{"compound": "CNOF5", "space_group": "P1", "method": "the Bethe-Salpeter equation for an X-ray absorption spectrum (on r²SCAN's bands)", "X-ray absorption cross section at the first maximum of the nitrogen K edge from the Bethe–Salpeter equation [Mb]": 8.192}
{"compound": "nitrosyl hexafluorophosphate", "space_group": "R3", "method": "the Bethe-Salpeter equation for an X-ray absorption spectrum (on r²SCAN's bands)", "X-ray absorption cross section at the first maximum of the nitrogen K edge from the Bethe–Salpeter equation [Mb]": 17.385}